DFT results

With DFT-r2SCAN, we obtain for TiO(SO4) in Cc, No. 9 an ε_∞ of 3.57, a frequency of the lowest Γ-point optical mode of 80 cm^-1, a highest zone-centre phonon wavenumber with the longitudinal-optical (LO) correction of 1287 cm^-1, a total hyperbolic bandwidth of 624 cm^-1 and a wavenumber of the lowest infrared-active vibration of 238 cm^-1.

Calculations on NaTaN2 in R-3m with DFT-r2SCAN yield an ε_∞ of 7.78.

With DFT-r2SCAN, we obtain for half-Heusler LiCdP in F-43m, No. 216 an ε_∞ of 9.22, a min. optical phonon freq. of 207 cm^-1, a highest zone-centre phonon wavenumber with the longitudinal-optical (LO) correction of 352 cm^-1 and a vibrational frequency of lithium moving in phase with its own copies of 289 cm^-1.

With DFT-r2SCAN, we obtain for CaPb2Br6 in Immm, No. 71 an ε_∞ of 4.52, a min. optical phonon freq. of 23 cm^-1 and a phonon ω_max of 175 cm^-1.